Calculated properties

Q: What does r²SCAN give for orthorhombic ordered Ge₀.₅Si₀.₅O₂(100) (space group Cmmm) (d_slab = 15.2 Å)?
A: The IP is 8.35 eV.

Task: estimate the r²SCAN result for a phosphorus substitutional on arsenic in chalcopyrite MgSiAs₂ (space group I-42d) (1 out of 16).
Answer: a 5.902 Å, unit-cell parameter c 10.65 Å, average distance from the impurity site to the 4 nearest atoms 2.415 Å and atomic volume change ΔΩ/Ω_0 -0.758 %

Task: estimate the GGA-PBEsol result for a neutral oxygen-site vacancy (site 5 of 10) in monoclinic Lu₄AlNbO₁₀ (space group Cc) (32-atom supercell, referenced to the pure elements) (remark: doubtful: it includes the strain energy of another functional's geometry).
Answer: defect formation enthalpy ΔH_f 6.00 eV

Q: What does GGA-PBEsol give for orthorhombic WP₂(010) (d_slab = 22.3 Å)?
A: The E_surf is 1.70 J/m².

Task: estimate the r²SCAN+rVV10 result for a neutral W vacancy in MoWSe4 (space group P-6m2) (24-atom cell) (remark: doubtful: the cell isn't fully relaxed).
Answer: total spin magnetic moment of the cell 0.515 μB and largest local magnetic moment (spin contribution) 0.098 μB

Task: estimate the HSE03 result for a freestanding sheet of rhombohedral Bi₂Te₃ (space group R-3m) (3-layer-thick film).
Answer: IP 5.09 eV
Experimentally, Bi2Te3 (R-3m) has an ionisation energy of 5.3 eV (photoemission threshold).

Q: What does PET-OMat-S (machine-learned potential) give for orthorhombic Mg₃RuC₄(100) (space group Immm) (d_slab = 5.1 Å)?
A: The E_surf is 1.13 J/m².

Task: estimate the PBE+D3(BJ) result for a nitrogen substitutional on oxygen in orthorhombic AlOCl (space group Pmmn) (1 out of 8).
Answer: a 3.180 Å, unit-cell edge length b 3.673 Å, unit-cell parameter c 7.730 Å, average distance from the impurity site to the 4 nearest atoms 1.962 Å and atomic volume change ΔΩ/Ω_0 0.788 %